a-InGaZnO4 model prepared by cooling at 3 K/ps, O atom (neighbours Ga at 1.88 Å (which has 5 O), Zn at 1.96 Å (4 O), Zn at 2.02 Å (4 O), In at 2.23 Å (6 O)), defect-free, quenched sample 1 by DFT (r2SCAN) (remark: not checked against measurements; a learned potential made the glass) -> initial-state O 1s binding-energy shift (relative to its element's mean in the defect-free film) 0.45 eV